Simulation summary

We ran PBEsol on rescaled r2SCAN geometries on cleavage through a sheet of Zr on Mo sites in the (100) plane of Mo (Im-3m) (2.52 Zr per nm² or 1 per 4 primitive cells of the plane, neutral cell, cut between atomic planes 1.58 Å apart) (remark: not checked against measurements; may be of another magnetic state) and found that its change in the work of rigid separation from the pure host value, per zirconium atom is -1.13 eV, its critical stress σ$_{c}$ for rigid cleavage, estimated at the r²SCAN peak-stress opening is 39.3 GPa and its estimated change in peak cohesive stress (σ$_{max}$ − σ$_{max}$,pure)/σ$_{max}$,pure at the r2SCAN peak-traction opening is -6.9 %.